Q: What does DFT-LDA give for CuNiO2 [I4122] (+1% biaxial strain in the (100) plane)?
A: The density of states within about 0.2 eV of the Fermi level is 0.681 states/eV per atom.

Q: What does B1WC give for Li$_{2}$MgSiS$_{4}$ [I$\bar{4}$] (-2% biaxial strain in the (001) plane)?
A: The theoretical band gap is 4.54 eV.